Pu2RbCs3Br9 (space group C2/m, no. 12) / r²SCAN+U / nearest neighbours (Pu–Br): 2.85 Å / nearest neighbours (Rb–Br): 3.35 Å / nearest neighbours (Cs–Br): 3.84 Å
Pd6Ba2AsP (space group R-3m, no. 166) / r2SCAN / nearest neighbours (Pd–P): 2.34 Å / nearest neighbours (Pd–As): 2.50 Å / nearest neighbours (Ba–Pd): 3.34 Å
Ni2Mg5Sc4 (space group P2/m, no. 10) / r2SCAN / nearest neighbours (Sc–Ni): 2.54 Å / nearest neighbours (Mg–Ni): 2.87 Å / nearest neighbours (Mg–Mg): 2.95 Å
CaPuB2O6 (space group R-3, no. 148) / r2SCAN / nearest neighbours (B–O): 1.38 Å / nearest neighbours (Pu–O): 2.25 Å / nearest neighbours (Ca–O): 2.37 Å
RbKBe2Cl6 (space group C2/c) / r²SCAN+rVV10 / nearest neighbours (Be–Cl): 1.92 Å / nearest neighbours (K–Cl): 3.04 Å / nearest neighbours (Rb–Cl): 3.28 Å
IrPrGe2 (space group Immm, no. 71) / r2SCAN / nearest neighbours (Ir–Ge): 2.48 Å / nearest neighbours (Ge–Ge): 2.52 Å / nearest neighbours (Pr–Ge): 3.02 Å / nearest neighbours (Pr–Ir): 3.25 Å
CaAu10Sn (space group Pmmm) / r2SCAN / nearest neighbours (Au–Au): 2.73 Å / nearest neighbours (Au–Sn): 3.11 Å / nearest neighbours (Ca–Au): 3.20 Å
Ga2RhTi3 (space group P4/mmm, no. 123) / r2SCAN / nearest neighbours (Ti–Rh): 2.67 Å / nearest neighbours (Ti–Ga): 2.80 Å